| crystal | case | method | remark | 0/-1 CTL with respect to the VBM of Si [eV] |
|---|---|---|---|---|
| SiO2 on Si(001) (model 3) | Si dangling bond (backed by three Si, a centre of the Pb family) with B in place of the Si near the interface, 0.9 Å into the Si from interface 1 | hybrid DFT (HSE06) | one site in one model; this method missed its lab check | 1.11 |